First-principles data

Q: What does PBE0-D3(BJ)//ωB97X-D3(BJ) give for the gas-phase dissociative electron attachment e⁻ + NiMe2(tmeda) → NiMe2⁻ + tmeda (tmeda: tetramethylethylenediamine) (remark: not checked against measurements)?
A: The thermodynamic threshold (T = 0 K) is 0.17 eV.

Q: What does DFT-PBEsol give for monoclinic (P21/c) HfO2 with La on 6.25% of the cation sites and compensating vacancies on 1.56% of the O sites (clamped to the polar phase's (111) plane at -3% biaxial strain, in its own lowest orientation, one quasi-random Hf30La2O63 cell) (remark: not checked against measurements)?
A: The calculated E_gap (counting any defect levels) is 3.4 eV.